First-principles data

formula & system & theory & remark & Zn 1s XPS binding energy shift (initial-state approximation) referenced to the mean of all Zn sites in the defect-free film [eV] & Zn 1s BE shift (initial state only, same atom, defective minus pristine) [eV] \\
\hline
a-InGaZnO$_4$ model prepared by cooling at 270 K/ps & Zn atom (bonded to 4 O; 2.49 Å from the defect) at interstitial H (charge +1; as a hydroxyl; nearest metals Ga at 2.5 Å, Zn at 2.5 Å, Ga at 2.7 Å, Ga at 3.4 Å and In at 3.4 Å) & r2SCAN meta-GGA & not checked against measurements; a learned potential made the glass; without the cell's charged background, about 0.2 eV higher per unit of positive charge; with the core hole its sign may differ & -0.08 & 0.45 \\